DFT results

crystal & space group & method & calculated band gap [eV] & measured \\
\hline
trigonal KNaPtH6 & P312 & HSE06 & 4.94 & - \\
triclinic C12H8IN3 & P-1 & HSE06 & 3.77 & - \\
triclinic La4MgTi3O12 & P-1 & r²SCAN+U & 0.76 & - \\
monoclinic AgMn5Cl12 & C2/m & HSE06 & 0.98 & - \\
orthorhombic KBaI2Br & Cmcm & HSE06 & 4.47 & - \\
orthorhombic Pt2NiSi & Fmmm & r²SCAN & 0.00 & - \\
monoclinic TlCuBr5 & C2/c & HSE06 & 1.42 & - \\
Sc3ZrIr & C2/m & r²SCAN & 0.00 & - \\
cubic Zr8C5 & P4332 & r²SCAN & 0.00 & - \\
MgIn2SnBr6 & R3 & HSE06 & 3.35 & - \\
monoclinic SbAsO4 & C2/c & r²SCAN & 3.15 & - \\
AgPbOBr & P4/nmm & HSE06 & 1.19 & - \\
monoclinic C21H12OS2 & P2/c & HSE06 & 1.45 & - \\
orthorhombic Mg3Sb2 & Fdd2 & HSE06 & 0.66 & Mg3Sb2 (P-3m1): band gap = 0.82 eV (0 K) \\
orthorhombic NaLiCdBr4 & Imma & r²SCAN+rVV10 & 3.47 & - \\
tetragonal LaAgO & P4/nmm & r²SCAN & 0.00 & - \\